Calculated properties

crystal	case	method	remark	thermodynamic transition level ε(0/-1) relative to the 4H-SiC valence band maximum [eV]	ε(0/-1) relative to the conduction band minimum of 4H-SiC, measured downward [eV]	trap energy ET − EV for the 0/-1 transition, with respect to the a-SiO2 valence band [eV]	energy from the 0/-1 transition level up to the amorphous SiO2 CBM [eV]
interstitial O near the interface of SiO2 on the polar faces of 4H-SiC	5.0 Å into the amorphous SiO2 from interface 2, the C face, (000-1), of 4H-SiC against SiO2, bonded to 2 Si at charge 0, bonded to 2 Si at charge -2	hybrid DFT (HSE06)	one site in one model; its depth differs with its charge; this method missed its lab check	2.02	1.11	4.19	3.28